Computed values

* NiTi$_{2}$V$_{2}$Zn (I$\bar{4}$m2): GGA-PBEsol ΔE$_{f}$ -0.08 eV atom⁻¹
* AuGa$_{3}$Mg$_{2}$ (Pmm2): r²SCAN+rVV10 (remark: doubtful) density of states within about 0.2 eV of the Fermi energy 0.284 states/eV per atom
* In3AlSb3As (Pmm2): r²SCAN D$_{calc}$ 5.293 g cm⁻³, ⟨d$_{NN}$⟩ 2.716 Å, a-axis length 4.474 Å, lattice constant b 4.496 Å, unit cell dimension c 12.66 Å, average distance from the Sb site to its 4 nearest neighbors 2.787 Å
* BiOsPd (F$\bar{4}$3m): HSE K$_{0}$ 156 GPa
* Cs2SCl4IBr (I4mm): r²SCAN+SOC calculated lowest direct bandgap 1.702 eV
* AgAl$_{2}$B$_{6}$ (P6/mmm): HSE12s+SOC mean atomic volume 9.1 Å³ per atom
* Ga3AlN2P2 (P3m1): PET-OMat-S (machine-learned potential) ΔE$_{f}$ -0.36 eV atom⁻¹
* C$_{3}$GeMoTi (P3m1), +1.6% biaxial strain parallel to (0001): PET-MAD-S 1.6 (machine-learned potential) mean atomic volume 12.8 Å³ per atom